DFT results

Crystal  Symmetry  Case  Functional  Remark  Result
calcium-doped tetragonal ZrO2 (space group P42/nmc) with Ca on 3.12% of its cation sites and compensating vacancies on 1.56% of its O sites  -  epitaxial constraint: polar phase (111), biaxial strain -1%, orientation of lowest energy for this phase, 1 SQS, Zr31CaO63  DFT (PBEsol)  not checked against measurements  smallest pseudocubic lattice constant 5.071 Å; second-longest pseudocubic lattice parameter 5.071 Å; length of the longest pseudocubic cell edge 5.171 Å
hexagonal Co  P63/mmc, hexagonal  Re substituting for Co at the basal ⟨a⟩ edge dislocation, b = 1/3⟨11-20⟩, ξ ∥ ⟨1-100⟩, gliding on (0001), periodic images of the defect 8.7 Å apart along the line  RPBE  -  nearest-neighbor distance of Re at the dislocation core 2.51 Å; q_Löwdin(Re) at the dislocation core -0.13 e; Hirshfeld-projected atomic moment of rhenium at the dislocation core 0.40 μ_B; core-centre distance of the minimum-energy site 5.4 Å; excess Voronoi cell volume at its preferred segregation site in the solute-free core 4.3 %
interstitial H near the interface of Si0.5Ge0.5 strained to Si(001)  -  6.8 Å into Si, measured from interface 1, 2 Si bonds (q = +1), 1 Si bonds (q = -1)  TASK  one site in one model; the same calculation in HSE06 missed its lab check  U_eff (q = 0) -0.16 eV
yttrium-doped wurtzite Ga0.75Sc0.25N (16.7% of cation sites)  -  relaxed lattice parameters and positions (zero stress), one Ga28Sc12Y8N48 SQS, no configurational averaging  r2SCAN+rVV10  -  effective coordination number around Ga 3.9; average bond distance of Ga to its bonded neighbors 1.969 Å; effective coordination number around Y 4.1; average bond distance of Y to its bonded neighbors 2.225 Å; effective coordination number around Sc 4.0; average bond distance of Sc to its bonded neighbors 2.096 Å
solid CH3GeNO (SMILES O=C=[N][GeH3])  -  molecular crystal, space group Pnma, 4 formula units per primitive cell  rev-vdW-DF2  -  ρ 2.145 g/cc; lattice constant along the shortest cell axis 6.559 Å; middle lattice constant 6.965 Å; largest unit cell dimension 7.977 Å; lowest optical phonon frequency at Γ 26 cm⁻¹
amorphous In2O3  -  O atom (bonded to 3 In; 3.55 Å from the defect) at interstitial H (charge +1; as a hydroxyl; nearest metals In at 2.7 Å, In at 2.7 Å, In at 2.8 Å, In at 3.1 Å and In at 3.3 Å)  LAK on r2SCAN geometries  such values missed their lab check; a learned potential made the glass; includes a lasting rearrangement of the glass  ¹⁷O QCC (C_Q) 5.09 MHz
clean Si(001)-2×1 treated in a periodic cell of four dimers  -  reaction Si2H6(g) → SiH3* + SiH3* (dissociative adsorption; the two halves go to facing atoms of two dimer rows) at whichever two nearby dimer atoms give the lowest path (bare Si and bare Si), 1.18 nm² surface cell  r2SCAN+rVV10  not checked against measurements  adsorption energy before reaction (negative if bound) -0.63 eV; E(product, best site found) − E(separated reactants) -2.58 eV
aqueous H2O2 oxidation of the Si–H bond in the SiGe model cluster Si(GeH3)F2–H  -  with 3 extra water molecules treated explicitly, 1 mol L⁻¹ etchant, oxidation via a multistep mechanism  ωB97M-V/SMD//B3LYP-D4  this method missed its lab check  Gibbs free energy of the reactant complex relative to the separated reactants at 25 °C 26.4 kJ mol⁻¹; Gibbs free energy of the first transition state (Si-O bond formation and H transfer) relative to the separated reactants at 25 °C 38.6 kJ mol⁻¹; G_rel of the intermediate (adduct, 25 °C, separated reactants as reference) 34.5 kJ mol⁻¹; G_rel of the product complex (25 °C, reference: infinitely separated reactants) -437.8 kJ mol⁻¹